Simulation summary

CuGaW₂O₆ (R3, no. 146), biaxially strained by +0.8% in the (0001) plane by HSE06 → computed band gap 0.00 eV
In6PAs2Sb3 (P3m1) by HISS+SOC → computed band gap 0.17 eV
SeS₂ (C2, no. 5), +1% [010] uniaxial strain by HSE06+D3(BJ) → computed band gap 2.36 eV
B2 NiAl (Pm-3m) by HSE06 → computed band gap 0.00 eV; vs experimental value: band gap 0 eV (CsCl structure, metallic, no gap)
Mg₂Cd₃S₅ (R-3m, no. 166), biaxially strained by -2% in the (10-10) plane by SCAN0 → computed band gap 3.03 eV
Mg2BeHg3Te6 (P3m1) by TASK → computed band gap 0.64 eV
ZnCrF₆ (R-3, no. 148), uniaxial ε_[0001] = +2.4%, ε_⊥ = 0 by PBEsol+U → computed band gap 1.35 eV
Ba2Rh2Si (R-3m), on the lattice of Ba2Rh2Ga by HSE06 → computed band gap 0.00 eV
Ta₅Au (C2/m, no. 12) by r2SCAN+rVV10 → computed band gap 0.00 eV
Mn3Co4Ge (I4/mmm), -0.8% biaxial strain in the (100) plane by HSE06 → computed band gap 0.00 eV
GaBr₂I (P-1, no. 2), under 4 GPa by DD-r2SCANH → computed band gap 4.17 eV
TiS₂ (Pbcn, no. 60) by DD-RSH-CAM → computed band gap 0.98 eV; vs experimental value: TiS2 (1T, P-3m1): band gap 0.17 eV
Ba₃P₂O₂Se₆ (P-3m1, no. 164), (0001)-plane biaxial strain: +1.5%, cell clamped out of plane by DD-RSH-CAM+SOC → computed band gap 2.70 eV
MoAgNi₂ (Pmm2, no. 25), in the unit cell of MoRuNi₂ by revTPSS → computed band gap 0.00 eV
Pt₂Cd₃ (P-3m1, no. 164) by r2SCAN → computed band gap 0.00 eV
LaCu (R-3m, no. 166) by rev-vdW-DF2 → computed band gap 0.00 eV
Cd₆TeS₄Se (Cm, no. 8) by GLLB-SC → computed band gap 1.95 eV
Ba₂Ag₂S₂Se (C2/m, no. 12) by HSE06 → computed band gap 1.95 eV
CoPd (P4/mmm, no. 123) by PBEsol+SOC (remark: not the ground state) → computed band gap 0.00 eV; vs experimental value: Pd0.5Co0.5 (alloy): band gap 0 eV (metallic, no gap)
MgZn₃Se₄ (R3m, no. 160) by B1WC → computed band gap 2.36 eV
PtZnAgSb (F-43m, no. 216) by HSE06 → computed band gap 0.00 eV
Ga₂Te₄S (C2/m, no. 12) by rVV10 → computed band gap 0.17 eV
Zn₂Sn₂Bi₃As (C2, no. 5) by HSEsol+SOC → computed band gap 0.00 eV
CaCdZnTe₂Se (C2, no. 5) by HSE06 → computed band gap 2.00 eV